| compound | symmetry | system | method | theoretical energy band gap [eV] | observed |
|---|---|---|---|---|---|
| Zr5HfN6 | C2/m | +2% biaxial strain in the (100) plane | r2SCAN | 0.00 | - |
| VTaLi2O6 | R-3 | - | PBE | 1.41 | - |
| WTi3Si4 | Pm | - | r2SCAN | 0.00 | - |
| LiCu2 | P-3m1 | - | revPBE | 0.00 | - |
| CdBaF2Cl2 | R-3m | - | HSE06@PBE | 4.60 | - |
| CdMgB4C4 | P2/m | - | HSE06@PBE | 1.05 | - |
| wurtzite aluminium nitride | - | - | PBE | 4.18 | band gap = 6.2 eV (wurtzite, 300 K, direct) |
| SnCdSi2O6 | C2/c | +2.4% biaxial strain in the (001) plane | PBEsol | 2.80 | - |
| Hf2Ti2CrN5 | Imm2 | - | LDA | 0.00 | - |
| SnGeSi10 | Cm | - | PBEsol | 0.37 | - |
| BeSiCS | - | free-standing 2D crystal | HSE06 | 1.19 | - |
| Hf2Sr2O5Te | I422 | at 6 GPa | HSE06@PBE | 2.88 | - |